Q: What does DFT-r2SCAN give for Ni2IrSb6 (space group P-31m)?
A: The formation energy is -0.23 eV per atom.

Task: estimate the r2SCAN+rVV10 result for C9H12N2O5 (space group C2).
Answer: formation energy -0.42 eV per atom

Task: estimate the DFT-r2SCAN result for Na4CeY3S8 (space group R-3m).
Answer: formation energy -2.13 eV per atom

Task: estimate the r2SCAN+rVV10 result for K3P11 (space group Pbcn).
Answer: formation energy -0.37 eV per atom

Task: estimate the DFT-r2SCAN result for NiRh5Zn6 (space group Immm).
Answer: formation energy -0.41 eV per atom

Task: estimate the r2SCAN+rVV10 result for Rb4TeI7 (space group C2/m).
Answer: formation energy -1.11 eV per atom

Q: What does r2SCAN+U give for Ag4NiTeO6 (space group P-1)?
A: The formation energy is -0.77 eV per atom.

Task: estimate the DFT-r2SCAN result for Li3TeS3Br (space group R3m).
Answer: formation energy -1.00 eV per atom